First-principles data

TlVF8 (Amm2), -1% uniaxial strain along [001] | GGA-PBEsol (remark: doubtful) | mh* (harmonic average over directions) 0.881 m_e
C₈H₁₂S₄ (P-1, no. 2), at a pressure of 1.5 GPa | HSE06+D3 (remark: doubtful) | mh* (harmonic average over directions) 1.960 m_e
hafnium zirconium tin selenide Hf₂ZrSn₂Se₁₀ (P-3m1, no. 164) | r²SCAN+D3(BJ) | mh* (harmonic average over directions) 0.310 m_e
zinc bismuth oxide ZnBi₂O₆ (Pnnm, no. 58) | r²SCAN | mh* (harmonic average over directions) 3.194 m_e